First-principles data

crystal, space group, case, method, remark, result
CaZnSi, P-6m2, -, DFT (LDA), -, density of states within about 0.2 eV of the Fermi level 0.429 states/eV per atom; mean Fermi velocity 4.886 10⁵ m/s; shear modulus (Hill average) 42.76 GPa; Young's modulus (Hill average) 104.4 GPa; elastic constant C11 159.8 GPa; elastic constant C12 42.35 GPa
IrPb2, C2/m, -, DFT (PBEsol), -, density of states within about 0.2 eV of the Fermi level 0.540 states/eV per atom
BaAu3Si, P4/nmm, -, DFT (LDA), -, density of states within about 0.2 eV of the Fermi level 0.494 states/eV per atom
V2Se3, C2/m, -, rVV10, "doubtful: the average over energy may be far from the value at the Fermi level itself, and can even change the other way", density of states within about 0.2 eV of the Fermi level 0.471 states/eV per atom
Hf2TiTe6, C2/m, -, r²SCAN+rVV10, -, density of states within about 0.2 eV of the Fermi level 0.274 states/eV per atom
Ge2Te3, P-31m, "+1.5% uniaxial strain along [0001], other dimensions held", TASK, -, density of states within about 0.2 eV of the Fermi level 0.330 states/eV per atom
AgSbTe2, Cmmm, -, DFT (r2SCAN), -, density of states within about 0.2 eV of the Fermi level 0.392 states/eV per atom; mean Fermi velocity 7.966 10⁵ m/s; energy relative to the Amm2 structure -0.20 meV/atom
ScPt2Cd, P4/mmm, -, vdW-DF-cx, -, density of states within about 0.2 eV of the Fermi level 0.290 states/eV per atom; mean Fermi velocity 7.286 10⁵ m/s
ZrCoNiZn, F222, +3% biaxial strain in the (110) plane, AM05, -, density of states within about 0.2 eV of the Fermi level 0.616 states/eV per atom; mean Fermi velocity 3.447 10⁵ m/s
Co3Pt2, P-3m1, -, DFT (PBEsol), -, density of states within about 0.2 eV of the Fermi level 0.958 states/eV per atom; spin polarisation near the Fermi level -37.61 %; largest spin moment on one atom 1.819 μB; orbital moment of the most magnetic element 0.090 μB
Ti3S4Te2, P-3m1, -2.25% biaxial strain in the (0001) plane, HSE06+D3(BJ), -, density of states within about 0.2 eV of the Fermi level 0.238 states/eV per atom
Zr3Pd5, P4/mmm, "+2.25% uniaxial strain along [110], other dimensions held", DFT (r2SCAN), -, "density of states within about 0.2 eV of the Fermi level 0.503 states/eV per atom; energy relative to the unstrained cell 6.918 meV/atom; uniaxial stress, positive in tension 5.503 GPa"
Cd4Pd2GaAl, P-6m2, -2.4% biaxial strain in the (0001) plane, DFT (PBEsol), -, "density of states within about 0.2 eV of the Fermi level 0.199 states/eV per atom; mean in-plane stress, positive in tension -5.587 GPa"
InBi, P-6m2, -, DFT (LDA), "doubtful: the k-mesh, or the interpolation on it, may be too coarse", density of states within about 0.2 eV of the Fermi level 0.546 states/eV per atom
TiSi3NbC5, P3m1, +1% uniaxial strain along [0001], optB88-vdW, -, density of states within about 0.2 eV of the Fermi level 0.308 states/eV per atom
InAl2GaN3As, Pm, -, HLE17, -, density of states within about 0.2 eV of the Fermi level 0.052 states/eV per atom